{"formula": "C3H3BrN2O3", "sg": "#11", "xc": "SCAN+rVV10", "remark": "doubtful: it includes the strain energy of another functional's geometry", "ΔEf [eV per atom]": -0.13}
{"formula": "Hf2Sn3S4Se6", "sg": "#156", "xc": "PET-OMat-S+D3(BJ) (machine-learned potential)", "minimum optical phonon frequency ω_min at the Γ point (imaginary modes negative) [cm-1]": 10.14}
{"formula": "Mg2PdAl", "sg": "#194", "xc": "r2SCAN meta-GGA", "calculated band-gap energy [eV]": 0.00}
{"formula": "BiPbF7", "sg": "#2", "xc": "rVV10", "hole eff. mass (directional harmonic avg.) [m_0]": 2.290, "shear modulus (VRH average) [GPa]": 9.38, "Hill Young's modulus EH [GPa]": 25.07, "Hill-averaged Poisson ratio": 0.337}
{"formula": "CdPd5Zn2", "sg": "I4/mmm", "xc": "DFT-LDA", "calculated band-gap energy [eV]": 0.00}
{"formula": "GeSi3O8", "sg": "Cmmm", "xc": "DFT (PBEsol)", "mean atomic volume [Å³/atom]": 8.2}
{"formula": "FeNi3S4", "sg": "#215", "xc": "HSEsol", "remark": "doubtful", "largest on-site spin moment [μ_B]": 2.828}
{"formula": "ordered Ga2Al1.5In0.5As3Bi", "sg": "#8", "xc": "TASK", "hole eff. mass (directional harmonic avg.) [m_0]": 0.140}